r2SCAN with HSE06 band edges run on Ga3Os (space group P4_2/mnm), B-for-Ga substitution (B_Ga), Wyckoff 4c, x = 0, y = 0.5, z = 0, in the chemical potential limit that most favors the defect finished: formation energy (charge 0, Fermi level at VBM) = 1.27 eV
DFT-HSE06 run on Ca3MnN3 (001) (space group Cmcm), Ca3MnN3 termination above Ca3MnN3, from the bulk band edges finished: electron affinity (EA) = 2.47 eV